Simulation summary

beta-WO3 in Pbcn, No. 60 (+1% [100] uniaxial strain, lateral dimensions fixed) was studied in r2SCAN, where its energy relative to the unstrained cell equals 0.545 meV/atom and its uniaxial stress, positive in tension equals 0.612 GPa.